Computed values

[r²SCAN] Sn2Ag3Ge3P6 [I-43m], (211) surface plane, terminated by Ag over 2 Sn, from the bulk band edges: electron affinity = 4.72 eV
[HSE06] ottemannite Sn2S3, (001) surface plane, terminated by S over Sn, from the bulk band edges: electron affinity = 4.36 eV [experimental value: Sn2S3 (Pnma): electron affinity 3.56 eV (single crystal, 300 K, XPS and IPES)]
[r²SCAN] Ru0.031Ba0.969O [Fm-3m], random alloy: mean abs. μ_spin in Ru spheres = 1.28 Bohr magnetons
[r²SCAN] orthorhombic SnAg3, dilute Y solute (remark: it replaces Ag): enthalpy of solution at saturation = 0.99 eV, volume change of the host lattice = 13.9 Å³ per solute atom